Calculated properties

* F-covered monoclinic HfO2(-111), 18.3 F atoms/nm², reaction Hf* + F* + H2(g) → HfH* + HF(g) at a top Hf atom (originally bonded to 6 F; already out on the surface, 6.3 Å from its lattice site), 1.31 nm² supercell with the surface rebuilt: RPBE//r2SCAN+rVV10 (remark: not checked against measurements; the surface has many rebuilt forms, and lower ones may exist; the surface is metastable, as it has a lower form) ligand-uptake reaction energy 2.81 eV
* MgO (space group Fm-3m), Li on Mg's site next to a vacancy of Mg, charge 0, spin 1/2, about C2v symmetry, nucleus: Mg with 6 O at 2.02 to 2.32 Å, 2.32 Å from the atom with the most spin, mean of 4 alike: DD-PBE0 on HSE06 geometries ²⁵Mg quadrupolar coupling constant CQ 9.02 MHz, net unpaired spin inside the atomic Voronoi polyhedron -0.002 electrons
* a-In-Ga-O (cation ratio In:Ga = 1:2), O atom (bonded to 1 In and 2 Ga; 2.98 Å from the defect) at an O vacancy (charge 0; the missing O was bonded to 2 In and 1 Ga; nearest metals In at 1.6 Å, Ga at 1.8 Å, In at 2.7 Å, Ga at 3.0 Å and Ga at 3.3 Å): r2SCAN meta-GGA (remark: such values missed their lab check; a learned potential made the glass) ¹⁷O NMR quadrupolar coupling parameter C_Q 5.47 MHz, EFG tensor asymmetry 0.28
* slab model of the tetragonal HfO2 (001) surface (P42/nmc, free-standing, 6 cation layers), indices for (a, b, c) = (3.6, 3.6, 5.2) Å, 2 NH3(ads) per 25 Å² on each side: one-shot HSE06 on r2SCAN+rVV10 orbitals and geometries (remark: not checked against measurements; the bare film is only metastable; it may have no barrier to the lower form; only metastable) adsorption energy per NH3 relative to the bare film (negative if favorable) -0.530 eV
* Ru(EtCp)2 adsorbed on Al-terminated RuAl(100) precovered with 1.9 CH3CH(CH2)CH3 per nm², surface cell area 1.61 nm²: r2SCAN+rVV10//rev-vdW-DF2 (remark: the same calculation in rev-vdW-DF2 missed its lab check on clean surfaces) E_ads (negative if bound) -1.17 eV, adsorption energy difference from the bare surface (positive if weaker) -0.38 eV
* alpha-cristobalite SiO2 (101) surface carrying 4.9 × 10¹⁴ single silanols/cm², band of the O-H stretch of hydrogen-bonded OH bonded to Hf and Si (one mode per cell) at the reacting site before the step O-HfBr3* + H2S → O-HfBr2(SH)* + HBr (earlier: HfBr4 binds at O-H and loses Br as HBr), cell area 1.6 nm²: DFT (PBEsol) average length of the bonds undergoing the stretching vibration 0.999 angstrom
* a-In-Ga-O (cation ratio In:Ga = 3:1), H atom (neighbours In at 1.89 Å (which has 5 O), In at 1.97 Å (4 O); nearest O at 2.87 and 2.93 Å) at an O vacancy holding one H (charge +1; as H on metal; the missing O was bonded to 3 In and 1 Ga; nearest metals In at 2.1 Å, In at 2.1 Å, Ga at 2.4 Å, In at 2.6 Å and In at 3.6 Å): HSE06 on r2SCAN geometries (remark: such values missed their lab check, which had only other elements; a learned potential made the glass) ²H C_Q 0.059 MHz, EFG tensor asymmetry 0.23
* Ti5Si3 (space group P6_3/mcm, No. 193), Mn5Si3-type, uniaxial tension along [10-10], other stress components relaxed: r2SCAN meta-GGA (remark: not checked against measurements; approximate; only a few wavevectors were tested) true stress at the onset of the first instability (soft phonon mode) 28.4 GPa, nominal tensile strain at the onset of instability 18.4 %
* cleavage of SiCl4* into SiCl3* and Cl* on the (111) face of Ni/Si-terminated NiSi predosed with 1.3 iPr-amd per square nanometre, 1.54 nm² cell, iPr-amd: N,N'-diisopropylacetamidinate: RPBE//rev-vdW-DF2 (remark: DFT didn't follow the whole path) apparent activation energy relative to the gas-phase reactant 1.70 eV
* phosphosilicate glass (PSG) with P:Si = 1:8 (Si32P4O74 model), reaction P=O + HCl → P(Cl)-OH of one molecule with one P=O bond, at one 1.45 Å bond picked for a low transition state and for a low product, with the attacked P bonded to 4 O, and the double bond's O to 1 P, in the product: r2SCAN+rVV10 (remark: the glass is a bond-switching model) Bader charge on P at the site of attack 3.60 e, partial charge on the double bond's oxygen from Bader analysis -1.41 e, Bader charge on the Cl atom of the molecule -0.60 e, transferred-H Bader charge 0.68 e
* reactant complex of the gas-phase addition W((CH3)3CN)2(N(CH3)2)2 + CH3OH → W((CH3)3CNH)((CH3)3CN)(N(CH3)2)2(CH3O), singlet state: ωB97X-D3(BJ) scissile H–O bond distance 0.97 angstrom, Mayer bond order of the reaction's scissile H–O bond 0.92, r_W–O (bond formed during the reaction) 3.81 angstrom, Mayer bond order for the tungsten–oxygen bond established in the course of the reaction 0.04, r_H–N (bond formed during the reaction) 3.00 angstrom, Mayer bond order for the hydrogen–nitrogen bond established in the course of the reaction 0.00
* a single Si adatom on Au(100): transition-state theory on RPBE with r2SCAN+rVV10's prefactor (remark: the same calculation in r2SCAN+rVV10 missed its lab check on barriers) hopping rate per path in the easiest direction at 25 °C 0.00017 s⁻¹, hopping rate per path in the easiest direction at 100 °C 0.34 s⁻¹, hopping rate per path in the easiest direction at 250 °C 2000 s⁻¹, hopping rate per path in the easiest direction at 400 °C 250000 s⁻¹
* wurtzite AlN (space group P63mc), Hf on Al's site next to interstitial H, in its lowest form at each charge: r2SCAN meta-GGA (remark: the pair may not be bound; not checked against measurements) (0/+2) transition level above the valence band 1.77 eV, dε(+2/0)/dP, referenced to the VBM 1 meV/GPa, pressure coefficient of EC − ε(+2/0) 41 meV/GPa
* h-BN, O replacing N adjacent to Mg replacing B, at the measured lattice, charge 0, atom: Mg with 3 N at 1.88 to 2.18 Å and 1 O at 1.92 Å, part of the defect: r2SCAN ΔSCF (remark: such values missed their lab check, which had only other elements; the frozen core may make Mg's shifts 10 to 20% too large) Mg 2p core-level shift with respect to Mg_B in the -1 charge state 1.97 eV, Mg 2p initial-state CLS vs. Mg_B (q = -1) 1.85 eV, core-hole screening contribution to the Mg 2p binding-energy shift with respect to substitutional Mg_B with charge -1 0.12 eV
* gaseous GaF2Br, name: bromodifluorogallium: binary-encounter-Bethe (BEB) theory on Hartree-Fock orbitals with an ωB97M-V threshold (remark: this method missed its lab check) total electron ionization (EI) cross-section maximum 7.64 Å²
* amorphous phase of In-Ga-Zn-O with 3:2:1 cation stoichiometry, O atom (bonded to 2 In and 2 Ga; 3.82 Å from the defect) at an O vacancy holding two H (charge +2; as one H on metal and a hydroxyl; the missing O was bonded to 2 In and 2 Ga; nearest metals Ga at 1.7 Å, In at 2.3 Å, In at 2.4 Å, Ga at 2.6 Å and In at 3.5 Å): LAK on r2SCAN geometries (remark: such values missed their lab check; a learned potential made the glass) ¹⁷O NMR quadrupolar coupling parameter C_Q -2.90 MHz
* amorphous In-Ga-Zn oxide (In:Ga:Zn = 1:2:1), O atom (bonded to 2 In and 2 Ga; 2.72 Å from the defect) at an O vacancy (charge 0; the missing O was bonded to 1 In and 2 Ga; nearest metals Ga at 1.6 Å, In at 1.9 Å, Ga at 2.4 Å, Zn at 2.8 Å and In at 3.6 Å): LAK on r2SCAN geometries (remark: such values missed their lab check; a learned potential made the glass) ¹⁷O NMR quadrupolar coupling parameter C_Q -1.87 MHz
* WSi2 (space group I4/mmm, No. 139), Nb replacing Si, element-rich limits at μi = μi(pure element) or where a vacancy formation energy reaches zero, other compounds neglected: optB86b-vdW on r2SCAN geometries (remark: not checked against measurements; may not be converged with the cell's size) heat of solution of bulk niobium at the W-rich limit 2.14 eV, heat of solution of bulk niobium at the Si-rich limit 2.60 eV
* sinoite (Si2N2O), C replacing N adjacent to C replacing N, net charge 0, spin quantum number 1, approx. C1 local symmetry: HSE06 hybrid DFT spin population summed over all C atoms 1.63 electrons, spin population summed over all N atoms 0.13 electrons, spin population summed over all O atoms 0.12 electrons, spin population summed over all Si atoms 0.12 electrons
* WC (space group P-6m2), WC-type structure, under a constant hydrostatic pressure of 4 GPa: RPBE length of lattice vector a 2.922 angstrom, unit-cell edge length c 2.849 angstrom [measured: WC (δ-WC, hexagonal, P-6m2) at ambient pressure: a = 2.906, c = 2.839 Å (298 K)]
* (111) face of bare nickel, ordered monolayer of the sulfonic acid C4H10O3S (R-SO3H → RSO3* + ½ H2, R = butyl): r2SCAN+rVV10 on rev-vdW-DF2 geometries (remark: not checked against measurements; a small difference, which magnifies errors) reaction energy ΔEr per molecule inserted into the monolayer (from 3.21 to 3.85 molecules/nm², negative if downhill) -1.4 eV, reaction energy ΔEr per molecule inserted into the monolayer (from 3.85 to 4.81 molecules/nm², negative if downhill) -2.0 eV
* the reaction Co(iPr-amd)2(g) + 2 SiH4(g) → CoSi2(s) + 2 CH3CH(CH3)NCCH2(g) + 2 CH3CN(g) + C2H4(g) + 7 H2(g), iPr-amd: N,N'-diisopropylacetamidinate: r2SCAN+rVV10//rev-vdW-DF2 (remark: this method missed its lab check, putting depositions too far uphill) electronic energy change of the reaction, ΔE 5.87 eV, ΔrG at 200 °C, pi = 1 bar for every gas -1.51 eV, ΔrG at 300 °C, pi = 1 bar for every gas -2.81 eV, ΔrG at 400 °C, pi = 1 bar for every gas -4.12 eV
* clean (110) surface of copper, surface Cu atom (bonded to 7 Cu, and to Si of the adsorbate; 0.1 Å above the adsorbate-free surface's top heavy atom; one of 2 alike) beside the adsorbed product of the step SiMe3(NMe2) → SiMe3* + NMe2*, coverage 0.93 × 10¹⁴ cm⁻²: r2SCAN ΔSCF on r2SCAN+rVV10 geometries (remark: its lab check passed, but had no case like this; the product may have lower forms) EB(Cu 2p3/2) (EF = 0, calibrated to one experimental line) 932.60 eV, ΔBE(Cu 2p3/2) vs. the substrate peak -0.20 eV, initial-state Cu 2p3/2 chemical shift referenced to the substrate signal -0.38 eV, Cu 2p3/2 final-state shift vs. the substrate line 0.18 eV
* bilayer of GaSe-type Ga2SSe (Se-Ga-Ga-S from the bottom) on HfS2 in AbC AccA stacking, stacking sequence read from the bottom up, capital letters denote anions, lattice-matched by strain: HSE06 on r2SCAN+rVV10 geometries (remark: not checked against measurements) VB maximum position w.r.t. the vacuum above the slab (at 0.21 of the Γ→K segment) -6.595 eV, projected weight of the highest-energy valence band state on layer 1 from the bottom 9 %, projected weight of the highest-energy valence band state on layer 2 from the bottom 91 %, conduction band minimum at M relative to the top vacuum level -5.114 eV, CBM weight on layer 1 from the bottom 100 %, CBM weight on layer 2 from the bottom 0.00 %
* Ru substituting for Al at the coincidence interface of Al3Sc(111) with O-terminated α-quartz SiO2(0001), one solute atom per 0.87 nm², matched at 3:4 surface cells, rotated by 30°, SiO2 strained by 1.7% and 1.7%: r2SCAN meta-GGA (remark: not checked against measurements; an idealized interface, with no sites tried inside the SiO2; the partner has distorted; a lower structure may exist; the conductor would break within itself first; the fracture surfaces are metastable; the bare oxygen-rich face may have a lower form) surface segregation energy of a substitutional solute from bulk Al3Sc onto the Al3Sc fracture surface (< 0 when bound) 0.05 eV
* an O vacancy with added N near the interface of orthorhombic HfO2(100) on amorphous SiO2, 0.3 Å into the orthorhombic HfO2 from interface 1: HISS (remark: one site in one model; the defect moves or rebonds away from this site; includes a wider rearrangement of the stack; the same calculation in HSE06 missed its lab check) ε(+5/0) − E_VBM (orthorhombic HfO2) 2.71 eV, ε(+5/-1) − E_VBM (orthorhombic HfO2) 2.74 eV
* layered hexagonal (held flat) AlN with As on 8.33% of the anion sites, stress-free, Al48N44As4 cell: r2SCAN+rVV10 cell volume per cation 20.93 Å^3, lattice constant ratio (c/a) 1.183
* SiH2Cl2 on TaSi2(10-12) with Si termination and an Cl precoverage of 9.2 per nm², surface cell area 1.53 nm²: rev-vdW-DF2 (remark: this method missed its lab check on clean surfaces; the surface itself rearranges; the layer rearranges into a lower form than its reference; it may split as it lands; may include a further rebuilding of the surface; the layer is metastable) E_ads (negative if bound) -0.31 eV
* amorphous In-Ga-Zn oxide (In:Ga:Zn = 1:3:2), 96 O atoms, defect-free, quenched sample 6: r2SCAN meta-GGA (remark: such values missed their lab check; a learned potential made the glass) all-site mean magnitude of C_Q (e²qQ/h) for ¹⁷O 4.14 MHz, average magnitude of C_Q(¹⁷O) for the 59 O atoms bonded to 3 metals 4.91 MHz, average magnitude of C_Q(¹⁷O) for the 37 O atoms bonded to 4 metals 2.91 MHz
* ZrSi2 (space group Cmcm, No. 63), vacancy-mediated migration of Sb, substitutional on the Si site, bound to V_Si, lattice parameters c < a < b, chemical-potential bounds set by elemental phases or spontaneous vacancies, no competing compounds: RPBE on r2SCAN geometries (remark: the same calculation in r2SCAN missed its lab check; diffusion in real samples may be far faster) Q with thermal equilibrium vacancies (Zr-rich limit) 0.70 eV, Q with thermal equilibrium vacancies (Si-rich limit) 1.52 eV
* 4H-SiC (space group P6_3mc, No. 186), Ga replacing Si adjacent to Ga replacing Si, 4H polytype, charge -1, spin 1/2, on the hexagonal site of Si and the hexagonal site of Si, about Cs symmetry, nucleus: C with 2 Si at 1.82 to 1.83 Å and 2 Ga at 2.01 to 2.03 Å, with the most spin: HSE06 hybrid DFT smallest-magnitude principal component of the carbon-13 HFC tensor -6.31 MHz, ¹³C hyperfine tensor eigenvalue with the second-largest absolute value -7.59 MHz, ¹³C hyperfine tensor eigenvalue with the largest absolute value 96.9 MHz, core polarisation term of the ¹³C isotropic HFCC -40.6 MHz
* clean (111) surface of rhodium, surface Rh atom (bonded to 9 Rh, and to F of the adsorbate; level with the adsorbate-free surface's top heavy atom; one of 5 alike) beside the adsorbed product of the step WF6 → WF5* + F*, coverage 1.01 × 10¹⁴ cm⁻²: r2SCAN on r2SCAN+rVV10 geometries (remark: the product may have lower forms) Bader charge on Rh in the ground state 0.13 e, Bader charge on Rh in the core-hole state, including the charge of the hole -0.01 e, range (max − min) of Rh 3d5/2 shifts over like atoms in the initial-state approximation 0.14 eV